{"formula": "cyclo[CCCH2CH2CHCHCH2CH2]_ads → cyclo[CCCH2CH2CHCHCH2CH]_ads + H_ads at the ruthenium (0001) surface", "xc": "harmonic transition-state theory on rev-vdW-DF2", "remark": "this method missed its lab check on barriers", "log10 of the forward rate constant in s⁻¹ (200 °C)": 11.2, "log10 of the forward rate constant in s⁻¹ (300 °C)": 11.5, "log10 of the forward rate constant in s⁻¹ (400 °C)": 11.8, "log10 of the backward rate constant in s⁻¹ (300 °C, per site at unit coverages)": 7.5}